non-crystalline TiSi₂O₆, one Ar atom, lowest-energy site in one cell, centered 3.26 Å from the nearest atom of the pristine glass, shortest contact Ar–O 3.33 Å by r2SCAN+rVV10 (remark: not checked against measurements; a learned potential made the glass; bonds of the glass change) => solution energy (from the free gas, negative if bound) -0.28 eV, zero-point correction to the solution energy 0.01 eV
Al₃Sc (space group Pm3̄m, #221), V_Sc–Br complex, Br coordinated by 12 Al, vacancy formation energy included, Br from HBr releasing H₂, removed Sc referenced to elemental Sc by RPBE on rescaled r2SCAN geometries (remark: not checked against measurements) => solution energy (without zero-point energy) 4.46 eV, solution energy (with zero-point energy from r2SCAN) 4.46 eV
TaN (space group P6̄m2, #187), Ge-for-Ta substitution by RPBE on r2SCAN geometries (remark: not checked against measurements) => solution energy (against bulk Ge and bulk Ta) 4.20 eV
NbSi₂ (space group P6₂22, #180), Pd-for-Nb substitution, rich limits from the elemental reference phases or the onset of spontaneous vacancy formation, neglecting secondary compound phases by RPBE on r2SCAN geometries (remark: not checked against measurements) => solution energy (Nb-rich, Pd from bulk Pd) 1.83 eV, solution energy (Si-rich, Pd from bulk Pd) 0.25 eV
VSi2 (space group P6222), interstitial N, most stable site, N next to 2 Si and 3 V, N taken from NH3 with release of H2 by PBEsol on rescaled r2SCAN geometries (remark: not checked against measurements) => solution energy (without zero-point energy) 2.83 eV, solution energy (with zero-point energy from r2SCAN) 2.44 eV
amorphous Si₅₂N₅₆H₁₆ (a model of Si-rich SiN:H at 13 at.% H concentration), one He atom, lowest-energy site in one cell, centered 2.48 Å from the nearest atom of the pristine glass, shortest contact He–H 2.51 Å by r2SCAN+rVV10 (remark: not checked against measurements; the glass is a bond-switching model) => solution energy (from the free gas, negative if bound) -0.03 eV, zero-point correction to the solution energy 0.02 eV
NiSi (space group Pnma, #62), Hf-for-Si substitution by RPBE on r2SCAN geometries (remark: not checked against measurements) => solution energy (against bulk Hf and bulk Si) 0.72 eV
ScAl (space group Pm3̄m, #221), Pd-for-Al substitution, rich limits from the elemental reference phases or the onset of spontaneous vacancy formation, neglecting secondary compound phases by RPBE on r2SCAN geometries (remark: not checked against measurements) => solution energy (Sc-rich, Pd from bulk Pd) -1.56 eV, solution energy (Al-rich, Pd from bulk Pd) -0.70 eV
Ta₄N₃ (space group I4/mmm, #139), Mo-for-Ta substitution, vacancy-ordered rock-salt structure, lowest-energy inequivalent site by RPBE on r2SCAN geometries (remark: not checked against measurements) => solution energy (against bulk Mo and bulk Ta) 0.98 eV
Nb₂N (space group P3̄1m, #162), Os-for-N substitution, lowest-energy inequivalent site, rich limits bounded by the elemental phases or spontaneous vacancy formation, competing compounds not considered by RPBE on r2SCAN geometries (remark: not checked against measurements) => solution energy (Nb-rich, Os from bulk Os) 4.26 eV, solution energy (N-rich, Os from bulk Os) 6.69 eV
interstitial W atom in organosilicate glass (SiCOH) with a single methyl group per Si, q = +1 e, Fermi level in mid-gap, arithmetic mean over the global-minimum sites of the cells by r2SCAN (remark: not checked against measurements; the glass is a bond-switching model) => solution energy (against bulk W) 5.55 eV, solution energy (against a free W atom) -2.38 eV
Ni₃Si (space group Pm3̄m, #221), Pt-for-Si substitution, rich limits from the elemental reference phases or the onset of spontaneous vacancy formation, neglecting secondary compound phases by r2SCAN (remark: not checked against measurements) => solution energy (Ni-rich, Pt from bulk Pt) 0.91 eV, solution energy (Si-rich, Pt from bulk Pt) 2.65 eV
W (space group Pm3̄n, #223), substitutional Os, energetically preferred site among the inequivalent ones by optB86b-vdW on r2SCAN geometries (remark: not checked against measurements) => solution energy (against bulk Os) -0.19 eV
RuSi (space group Pm3̄m, #221), Ti-for-Ru substitution by RPBE on r2SCAN geometries (remark: not checked against measurements) => solution energy (against bulk Ti and bulk Ru) 1.24 eV
Pd₂Si (space group P6̄2m, #189), Mg-for-Pd substitution, lowest-energy inequivalent site, rich limits bounded by the elemental phases or spontaneous vacancy formation, competing compounds not considered by r2SCAN (remark: not checked against measurements) => solution energy (Pd-rich, Mg from bulk Mg) 0.06 eV, solution energy (Si-rich, Mg from bulk Mg) -0.98 eV
one excess Ag atom in methyl-terminated silicate glass (SiCOH) having 2 methyl groups per 3 Si atoms, q = +1 e, Fermi level in mid-gap, arithmetic mean over the global-minimum sites of the cells by PBEsol on r2SCAN geometries (remark: not checked against measurements; the glass is a bond-switching model) => solution energy (against bulk Ag) 2.28 eV, solution energy (against a free Ag atom) -0.81 eV